{"formula": "Rb4Ag3Sn14Sb6", "sg": "Pm-3, #200", "case": "spin-restricted", "xc": "r²SCAN+rVV10", "heat of formation [eV atom⁻¹]": -0.16}
{"formula": "AuTe2Cl", "sg": "Cmcm", "xc": "HSE06 hybrid DFT", "calculated energy band gap [eV]": 0.00}
{"formula": "K2PtC6Sb2", "sg": "P-3m1, #164", "xc": "r2SCAN meta-GGA", "volume [Å3/atom]": 18.5}
{"formula": "LiZn2", "sg": "Cmmm, #65", "xc": "r2SCAN meta-GGA", "theoretical density [g/cc]": 5.46, "E_compound − E_competing phases [meV/atom]": 44, "cohesive energy Ec [eV atom⁻¹]": 1.66, "DOS(EF) [per eV per atom]": 0.22}
{"formula": "CsSnCl3", "sg": "Cmcm, #63", "xc": "r²SCAN+rVV10", "heat of formation [eV atom⁻¹]": -1.68}
{"formula": "K3InF6", "sg": "R-3, #148", "xc": "HSE06 hybrid DFT", "calculated energy band gap [eV]": 7.63}
{"formula": "6H hexagonal perovskite Ba3SrTa2O9", "xc": "PBE0", "net spin moment [Bohr magnetons per atom]": 0.00}
{"formula": "LaTi2O5F", "sg": "Cm, #8", "xc": "GGA-PBEsol", "net spin moment [Bohr magnetons per atom]": 0.00}
{"formula": "NiGaAl", "sg": "F-43m, #216", "xc": "r2SCAN meta-GGA", "heat of formation [eV atom⁻¹]": -0.40}
{"formula": "Li2MnSn", "sg": "F-43m", "xc": "r2SCAN meta-GGA", "largest atomic magnetic moment [μB]": 4.17, "μ_0M_s [T]": 0.00, "min(E_non-FM) − EFM [meV per magnetic atom]": -28}
{"formula": "Ca3PtN", "sg": "Cmcm, #63", "xc": "r²SCAN+rVV10, from the optical spectrum", "Drude plasma frequency [eV]": 3.46}
{"formula": "PtInSn", "sg": "F-43m, #216", "xc": "phonons alone in PBEsol, at 300 K", "electron mean free path λ (300 K) [nm]": 16.6}
{"formula": "Ba4Sb3", "sg": "I-43d, #220", "xc": "PBEsol, Reuss's bound at 300 K", "PBEsol Reuss bulk modulus KR at room temperature [GPa]": 28.1}
{"formula": "LiCuF2", "sg": "R-3m, #166", "xc": "an independent-particle absorption spectrum (r²SCAN+rVV10, shifted to HSE06's gap)", "independent-particle electronic dielectric constant": 3.48, "Abbe number": 16.6, "difference in optical absorption threshold between polarizations [eV]": 0.14, "calculated optical absorption edge minus bandgap [eV]": 1.10}
{"formula": "KNi2AlO6", "sg": "P-31m, #162", "xc": "GGA-PBEsol", "volume [Å3/atom]": 13.0}
{"formula": "β-PbF2", "xc": "HSE06 hybrid DFT", "static dielectric constant ε0": 40.8, "observed": "static permittivity = 29.3 (cubic, temperature doubtful, printed as about 20 K)"}
{"formula": "Cu3Au-type PaIr3", "xc": "r2SCAN meta-GGA", "lowest principal value of ρe-ph at room temperature from the r2SCAN functional [uOhm cm]": 6.17, "ρ_max/ρ_min over crystal directions in r2SCAN": 1, "r2SCAN electron-phonon resistivity at 77 K in the Ziman approximation [uOhm cm]": 1.08, "temperature coefficient of resistivity (TCR) due to electron-phonon scattering at room temperature, calculated with r2SCAN [% per K]": 0.35, "τ_Drude (300 K, r2SCAN) [fs]": 23.5, "plasma energy ħω_p (r2SCAN) [eV]": 5.81}
{"formula": "RbTaOCl4", "sg": "Pmn21, #31", "xc": "HSE06 hybrid DFT", "calculated energy band gap [eV]": 4.11}
{"formula": "V2IrBe3", "sg": "R-3m, #166", "xc": "r2SCAN meta-GGA", "net spin moment [Bohr magnetons per atom]": 0.00}
{"formula": "As8O11", "sg": "P1, #1", "xc": "G₀W₀@r²SCAN", "calculated target G0W0 bandgap for the scissors-shifted spectrum [eV]": 3.54, "calculated Eg^QP (G₀W₀) [eV]": 3.54}
{"formula": "Th2BeSiB2", "sg": "Imm2, #44", "xc": "r2SCAN meta-GGA", "net spin moment [Bohr magnetons per atom]": 0.00}
{"formula": "SrSiH6", "sg": "R-3m", "case": "temperature: 600, doping: 21", "xc": "a constant relaxation time in r²SCAN with spin-orbit coupling", "Seebeck coefficient at 600 K and a hole concentration of 10²¹ cm⁻³ in the constant relaxation time approximation [uV/K]": 231}
{"formula": "ordered Mg0.4Zn0.6Pd", "sg": "Pmmm, #47", "xc": "GGA-PBEsol", "heat of formation [eV atom⁻¹]": -0.63}
{"formula": "MgRhCd", "sg": "I4mm", "xc": "GGA-PBEsol", "phonon-limited resistivity along the most conductive direction at room temperature [uOhm cm]": 6.97, "ratio of the resistivity along the least conductive direction to that along the most conductive": 1.40, "resistivity due to phonon scattering at 77 K, calculated with Ziman's formula [uOhm cm]": 1.66, "phonon-limited temperature coefficient of resistivity α (300 K) [% per K]": 0.35, "Drude transport lifetime τtr at room temperature [fs]": 20.7, "ħω_p (PBEsol) [eV]": 5.24}